Calculated properties

## Al2 As1 In3 Sb4 in R3m, in the unit cell of In3Ga2AsSb4
PET-OMAD-S (machine-learned potential) results
remark: without LO-TO splitting
highest Γ-point phonon frequency: 341 cm-1

## Ca1 Hf1 N2 in R-3m
DFT-PBEsol results
remark: without LO-TO splitting
highest Γ-point phonon frequency: 619 cm-1

## Al1 O4 P1 in P21, -1.2% equibiaxial strain in (001)
DFT-PBEsol results
remark: without LO-TO splitting
highest Γ-point phonon frequency: 1241 cm-1

## Cd2 F6 Mg1 in P-31m
DFT-PBEsol results
bulk modulus K: 85 GPa

## TaPt in Cmcm
DFT-PBEsol results
electronic DOS in a window of about ±0.2 eV centered on the Fermi energy: 0.913 states/eV per atom
mean Fermi velocity ⟨v_F⟩: 3.310 10⁵ m/s
G_VRH: 61.10 GPa
Young's modulus (Voigt–Reuss–Hill average): 169.9 GPa
polarization-averaged intraband plasma energy: 4.779 eV
ρ_0λ averaged over transport directions: 8.828 10⁻¹⁶ Ω m²

## Mg1 Ti2 in C2/m
PET-MAD-S 1.6 (machine-learned potential) results
mean atomic volume: 19.0 Å^3/atom

## Hg1 Se1 Sn1 in Cmme, +2% equibiaxial strain in (001)
rVV10 results
remark: doubtful
elastic strain energy: 6.406 meV per atom

## Mg4SnGeO8 in P3m1
DFT (r2SCAN) results
frequency of the lowest Γ-point optical mode (negative values denote imaginary frequencies): 89.87 cm-1
average electronic part of the relative permittivity: 3.170
long-wavelength index of refraction (isotropic average): 1.780
double refraction (n_e − n_o): 0.081

## NaCl-type TlBr
optB88-vdW results
theoretical bandgap: 2.07 eV
observed: TlBr (cubic, Pm-3m): band gap 2.68 eV (298 K)

## Cu2 Ga2 Zr1 in I4/mmm
DFT-PBEsol results
bulk modulus K: 134 GPa

## PdAgN2 in R-3m
MACE-MPA-0 (machine-learned potential) results
remark: without LO-TO splitting
highest Γ-point phonon frequency: 531 cm-1

## Nb2 S1 in P4/nmm, +3% uniaxial strain parallel to [110]
HSEsol results
theoretical bandgap: 0.00 eV